DFT results

Within DFT (r2SCAN), LiNbO2 (P63/mmc) (-1% biaxial strain in the (11-20) plane) is found to have a calculated Eg of 1.77 eV.